{"formula": "gas-phase dissociative ionization e⁻ + MoCpH(CO)3 → MoCp(CO)3 + H⁺ + 2 e⁻", "xc": "r²SCAN-D4//ωB97X-D3(BJ)", "remark": "not checked against measurements", "thermodynamic energy threshold E_thr at 0 K [eV]": 16.39}
{"formula": "O-loss channel forming SiH3O⁻ in DEA to gaseous SiH3OO", "case": "parent molecule: silylperoxyl radical", "xc": "B2GP-PLYP-D3(BJ)//ωB97X-D3(BJ)", "remark": "not checked against measurements", "thermodynamic energy threshold E_thr at 0 K [eV]": -0.68}
{"formula": "electron-attachment-induced cleavage of vapor-phase AuBr3 into neutral AuBr2 and the atomic bromine anion", "xc": "B2GP-PLYP-D3(BJ)//ωB97X-D3(BJ)", "remark": "not checked against measurements", "thermodynamic energy threshold E_thr at 0 K [eV]": -2.28}
{"formula": "neutral loss of OH on electron ionization of gaseous Mo(OH)3 (products: Mo(OH)2⁺ + OH + 2 e⁻)", "xc": "r²SCAN-D4//ωB97X-D3(BJ)", "remark": "not checked against measurements", "thermodynamic energy threshold E_thr at 0 K [eV]": 11.42}
{"formula": "electron-attachment-induced cleavage of vapor-phase RuHF2 into neutral RuHF and the atomic fluorine anion", "xc": "PBE0-D3(BJ)//ωB97X-D3(BJ)", "remark": "not checked against measurements; a ground state's spin is unsure", "thermodynamic energy threshold E_thr at 0 K [eV]": 1.53}
{"formula": "CFBrI⁺ formation from gas-phase CHFBrI (e⁻ + CHFBrI → CFBrI⁺ + H + 2e⁻)", "xc": "r²SCAN-D4//ωB97X-D3(BJ)", "thermodynamic energy threshold E_thr at 0 K [eV]": 11.65}
{"formula": "the gas-phase dissociative electron attachment e⁻ + nBuOH → CH2CH2OH⁻ + C2H5", "case": "parent molecule: 1-butanol", "xc": "CCSD(T)//ωB97X-D3(BJ)", "remark": "not checked against measurements", "thermodynamic energy threshold E_thr at 0 K [eV]": 3.10}
{"formula": "the gas-phase ion-pair formation e⁻ + Si(NMe2)2(OMe) → Si(NMe2)2⁺ + OCH3⁻ + e⁻", "xc": "PBE0-D3(BJ)//ωB97X-D3(BJ)", "remark": "not checked against measurements", "thermodynamic energy threshold E_thr at 0 K [eV]": 8.82}